Simulation summary

Task: estimate the PBEsol result for Al4 Ni1 Pt2 Ru1 (Cmmm, orthorhombic).
Answer: energy of formation -0.83 eV/atom